- HfCoSi in Pnma, (100) slab, terminated by a half layer of Hf, with Co beneath: r2SCAN meta-GGA mean in-plane tensile surface stress 2.1 N/m
- BaTe2 in I4/mcm, (112) surface, ending in half a plane of Ba2Te2 over Te: r2SCAN+rVV10 mean in-plane tensile surface stress 0.8 N/m
- UTeS in Pnma, (100) slab, Te-terminated, with S beneath: r2SCAN meta-GGA mean in-plane tensile surface stress 2.1 N/m
- La4Bi2S9 in Pnma, (001) surface, ending in S over Bi: r2SCAN+rVV10 mean in-plane tensile surface stress -0.4 N/m
- Ba<sub>6</sub>NiPd in P-31c, (0001) slab, terminated by a half layer of Pd, with 3 Ba beneath: r2SCAN meta-GGA mean in-plane tensile surface stress -0.2 N/m
- Zr<sub>3</sub>TiN<sub>4</sub> in Pm-3m, (110) slab, terminated by a half layer of Zr<sub>2</sub>N<sub>2</sub>, with ZrTiN<sub>2</sub> beneath: r2SCAN meta-GGA mean in-plane tensile surface stress 2.6 N/m
- Cu<sub>4</sub>P<sub>3</sub>Se<sub>4</sub> in P-1, (100) slab, Cu-terminated, with P beneath: r2SCAN meta-GGA mean in-plane tensile surface stress 0.4 N/m
- GdTi<sub>2</sub>O<sub>5</sub> in Pbam, (101) slab, Ti-terminated, with GdO<sub>2</sub>, pattern: 1 of 2 that end so beneath: r2SCAN+U mean in-plane tensile surface stress -0.3 N/m
- RhIr<sub>5</sub>B<sub>4</sub> in C2/m, (100) slab, terminated by 2 Ir, with B beneath: r2SCAN meta-GGA mean in-plane tensile surface stress 1.7 N/m
- KU<sub>2</sub>Se<sub>6</sub> in Immm, (011) slab, Se-terminated, with U beneath: r2SCAN+rVV10 mean in-plane tensile surface stress 0.7 N/m
- NaNb3O8 in Ibam, (011) surface, ending in O over O: r2SCAN meta-GGA mean in-plane tensile surface stress 2.8 N/m
- Na3AlP2 in Ibam, (121) surface, ending in Na over Na and NaAl: r2SCAN meta-GGA mean in-plane tensile surface stress 0.5 N/m